Computed values

H<sub>2</sub>HgNCl (space group Pmma) (ε_[010] = -1%, uniaxial) was studied in HSE06+D3, where its lattice constant a equals 6.798 Å, its lattice constant b equals 4.341 Å, its lattice constant c equals 5.106 Å, its density equals 5.556 g/cm³, its mean distance to the nearest neighbour equals 1.488 Å and its shortest distance from Hg to its first shell of neighbours equals 2.086 Å. When unstrained H2HgNCl (phase not stated) is measured, the density is 5.7 g/cm³ (293 K).